Calculated properties

[DFT-PBE] alumina, (0001)-oriented slab, around 9 Å in thickness: electron affinity (EA) = 1.76 eV
[DFT-r2SCAN] zinc-blende AlAs (F-43m), (110) surface, 8.1 Å film: electron affinity (EA) = 4.14 eV [experiment: AlAs (F-43m): electron affinity = 3.5 eV (300 K)]